Computed values

Compound & System & Functional & Remark & Result \\
\hline
BuSH adsorbed on bare CoSi2(111), ending in a Si-Co-Si trilayer & coverage 0.91 per nm², intact & r2SCAN+rVV10 & - & Bader charge on the adsorbate (net, positive for electron loss) 0.09 e; Φ(with adsorbate) − Φ(without adsorbate) -0.96 eV \\
adsorbed Si atom on Si-precovered Ru(0001), precoverage 15.7 × 10¹⁴ cm⁻² & 1.02 nm² cell & rev-vdW-DF2 & the layer is metastable & Bader charge on the adsorbate (net) 0.34 e; change in surface work function after adsorption -0.16 eV; highest unscaled harmonic adsorbate frequency ω$_{max}$ 295 cm^-1 \\
atomic H adsorbed on Si-terminated C49-TiSi2(021) (axes a < c < b) & - & rev-vdW-DF2 & - & Bader charge on the adsorbate (net) -0.62 e; work function change upon adsorption at one adsorbate per 1.36 nm² -0.07 eV; highest unscaled harmonic adsorbate frequency ω$_{max}$ 1723 cm^-1 \\
Ti(OiPr)4 adsorbed on bare anatase TiO2(101) & coverage 0.52 per nm², intact & r2SCAN+rVV10 & at best metastable, as a reacted form is lower in r2SCAN+rVV10 & Bader charge on the adsorbate (net, positive for electron loss) 0.18 e; VL shift upon adsorption -0.82 eV \\
atomic H adsorbed on Al-terminated RuAl(100) precovered with 7.4 CH3 per nm² & 1.07 nm² cell & rev-vdW-DF2 & - & Bader charge on the adsorbate (net) -0.38 e; change in surface work function after adsorption -0.02 eV; highest unscaled harmonic adsorbate frequency ω$_{max}$ 1825 cm^-1 \\
BH2 adsorbed on Ni(111) & - & rev-vdW-DF2 & - & Bader charge on the adsorbate (net) -0.08 e; work function change upon adsorption at one adsorbate per 0.85 nm² -0.02 eV; highest unscaled harmonic adsorbate frequency ω$_{max}$ 2525 cm^-1 \\
Ru(OH)/RuSi(110) (CsCl-type, Ru/Si-terminated) & - & rev-vdW-DF2 & - & Bader charge on the adsorbate (net) -0.72 e; work function change upon adsorption at one adsorbate per 0.97 nm² 0.04 eV; highest unscaled harmonic adsorbate frequency ω$_{max}$ 3630 cm^-1 \\
H* on Ir(111) with 5.0 pre-adsorbed O* per nm² & 1.61 nm² cell & rev-vdW-DF2 & - & Bader charge on the adsorbate (net) -0.05 e; change in surface work function after adsorption 0.01 eV; highest unscaled harmonic adsorbate frequency ω$_{max}$ 2123 cm^-1 \\
CHNH$_{2}$ adsorbed on the Al/Ir-terminated IrAl(110) surface & - & rev-vdW-DF2 & - & Bader charge on the adsorbate (net) 0.10 e; work function change upon adsorption at one adsorbate per 1.02 nm² -1.05 eV; highest unscaled harmonic adsorbate frequency ω$_{max}$ 3488 cm^-1 \\
Ti(N(CH3)2)2(NH) adsorbed on N/Ti-terminated TiN(100) & - & rev-vdW-DF2 & - & Bader charge on the adsorbate (net) -0.37 e; work function change upon adsorption at one adsorbate per 1.07 nm² -0.33 eV; highest unscaled harmonic adsorbate frequency ω$_{max}$ 3441 cm^-1 \\
MoHCp adsorbed on Si-terminated Mo3Si(110) & - & rev-vdW-DF2 & - & Bader charge on the adsorbate (net) 0.09 e; work function change upon adsorption at one adsorbate per 1.35 nm² -0.58 eV; highest unscaled harmonic adsorbate frequency ω$_{max}$ 3155 cm^-1 \\
SiBrCl$_{2}$ on the Si-terminated (10-12) surface of NbSi$_{2}$ & - & rev-vdW-DF2 & - & Bader charge on the adsorbate (net) -0.52 e; work function change upon adsorption at one adsorbate per 1.53 nm² 0.26 eV; highest unscaled harmonic adsorbate frequency ω$_{max}$ 474 cm^-1 \\
AlCl3 adsorbed on graphite(0001) & coverage 0.77 per nm², intact & r2SCAN+rVV10 & - & Bader charge on the adsorbate (net, positive for electron loss) -0.03 e; Φ(with adsorbate) − Φ(without adsorbate) 0.53 eV \\
adsorption system of SF$_{6}$ on hydroxylated Al$_{2}$O$_{3}$(0001) (α phase), 15.3 bridging OH nm^-2 & coverage 0.73 per nm², intact & r2SCAN+rVV10 & - & Bader charge on the adsorbate (net, positive for electron loss) -0.02 e; VL shift upon adsorption 0.01 eV \\
Hf(OEt)4 adsorbed on amorphous SiO2 with 4.1 OH per nm² & coverage 0.34 per nm², intact & r2SCAN+rVV10 & one small patch, and a learned potential made the glass; the surface is metastable, as it has a lower form; at best metastable, as a reacted form is lower in r2SCAN+rVV10 & Bader charge on the adsorbate (net, positive for electron loss) 0.09 e; VL shift upon adsorption -0.21 eV \\
Mo(CH2CHCH2)Cp(CO)2 adsorbed on Mo(110) precovered with 2.9 CH2CHCH2 per nm² & 1.75 nm² cell & rev-vdW-DF2 & the layer rearranges into a higher form than its reference, and a lower one may exist; an adsorbed state may be short-lived; the search may have missed a lower arrangement of the layer & Bader charge on the adsorbate (net) -2.89 e; change in surface work function after adsorption -0.15 eV; highest unscaled harmonic adsorbate frequency ω$_{max}$ 3174 cm^-1 \\
AlHMe2 adsorbed on amorphous HfO2 with 6.7 OH per nm² & coverage 0.84 per nm², intact & r2SCAN+rVV10 & one small patch, and a learned potential made the glass & Bader charge on the adsorbate (net, positive for electron loss) 0.12 e; VL shift upon adsorption 0.31 eV \\
(di-sec-butylamino)silane adsorbed on bare Cu(111) & coverage 1.14 per nm², intact & r2SCAN+rVV10 & - & Bader charge on the adsorbate (net, positive for electron loss) -0.10 e; Φ(with adsorbate) − Φ(without adsorbate) -1.25 eV \\
O$_{2}$ on unpassivated InP(110) & coverage 0.68 per nm², intact & r2SCAN+rVV10 & a bond of the surface opens & Bader charge on the adsorbate (net, positive for electron loss) -1.58 e; VL shift upon adsorption 0.08 eV; absolute value of the Hirshfeld magnetic moment on the adsorbate 0.00 μ_B \\
Zn(Me-amd) adsorbed on Rh(111) & Me-amd: N,N'-dimethylacetamidinate & rev-vdW-DF2 & - & Bader charge on the adsorbate (net) 0.12 e; work function change upon adsorption at one adsorbate per 1.01 nm² -1.63 eV; highest unscaled harmonic adsorbate frequency ω$_{max}$ 3079 cm^-1 \\
CO adsorbate on β-phase Si$_{3}$N$_{4}$(0001) with 6.0 F and 6.0 NH per nm² & coverage 0.67 per nm², intact & r2SCAN+rVV10 & - & Bader charge on the adsorbate (net, positive for electron loss) 0.02 e; VL shift upon adsorption -0.05 eV \\
C2H5 adsorbed on Al-terminated θ-CuAl2(001) precovered with 4.1 C2H5 per nm² & 1.46 nm² cell & rev-vdW-DF2 & the surface itself rearranges & Bader charge on the adsorbate (net) -0.70 e; change in surface work function after adsorption -0.05 eV; highest unscaled harmonic adsorbate frequency ω$_{max}$ 2989 cm^-1 \\
Si$_{3}$H$_{8}$* on Si-terminated tetragonal MoSi$_{2}$(112) with O* preadsorbed at 12.1 nm⁻² & 1.24 nm² cell & rev-vdW-DF2 & the surface itself rearranges; the layer has a lower arrangement that the search missed; may include a further rebuilding of the surface & Bader charge on the adsorbate (net) 0.09 e; change in surface work function after adsorption -0.78 eV; highest unscaled harmonic adsorbate frequency ω$_{max}$ 2185 cm^-1 \\
CH3CCHCCH adsorbed on Al/Co-terminated CoAl(110) & - & rev-vdW-DF2 & - & Bader charge on the adsorbate (net) -1.64 e; work function change upon adsorption at one adsorbate per 0.91 nm² -0.66 eV; highest unscaled harmonic adsorbate frequency ω$_{max}$ 2994 cm^-1 \\